First-principles data

Compound  Symmetry  Method  Remark  Formation energy [eV/atom]
Hf4PtS8Se2  Cm  DFT-PBE  doubtful: it includes the strain energy of another functional's geometry  -1.3